Computed values

HSE06 hybrid DFT gives a neutral F interstitial in ZnTiN2 (I-42d) (40-atom cell, from the pure elements) (remark: doubtful: it includes the strain energy of another functional's geometry) an energy of formation of 0.83 eV. DFT (PBEsol) predicts that a neutral In-on-Ga antisite (site 1 of 6) in monoclinic InGa₆As₆Sb (Cm) (42-atom cell, from the pure elements) has an energy of formation of 0.54 eV. DFT (PBEsol) predicts that a neutral As vacancy in SrAg6As2 (P4/mmm) (36-atom cell, from the pure elements) has an energy of formation of 0.81 eV. r2SCAN meta-GGA predicts that a neutral Ti vacancy (8-fold site) in Ti5Te8 (C2/m) (26-atom cell, Te-rich) has an energy of formation of -0.96 eV.